Simulation summary

Within HISS, ScNb₂Zn [P4/mmm, tetragonal] is found to have a lowest Γ-point phonon frequency excluding acoustic modes (imaginary reported as negative) of 133.8 cm⁻¹. Within r2SCAN, AlGa3TiO8 [Cm] is found to have a lowest Γ-point phonon frequency excluding acoustic modes (imaginary reported as negative) of 81.46 cm⁻¹, an average high-frequency dielectric constant of 3.933 and an orientationally averaged refractive index in the long-wavelength limit of 1.983. Nb₃W₃AlSn [R3, rhombohedral] was studied in PBEsol, where its lowest Γ-point phonon frequency excluding acoustic modes (imaginary reported as negative) equals 94.43 cm⁻¹, its ρph(300 K) in the ab plane equals 99.89 μΩ-cm, its c-axis ρe-ph at room temperature equals 97.44 μΩ-cm, its EPC constant λ equals 0.457 and its mean free path of electrons at room temperature equals 3.579 nm. Within rVV10, Sn₃O₄ [P2₁/c, monoclinic] (-1% uniaxial strain parallel to [001]) is found to have a lowest Γ-point phonon frequency excluding acoustic modes (imaginary reported as negative) of 69.92 cm⁻¹.